Computed values

[r2SCAN+U] FeF₃ (ferric fluoride) (Im3̄, cubic): formation energy = -2.63 eV/atom; vs measured: FeF3 (R-3c): formation enthalpy = -1039 kJ/mol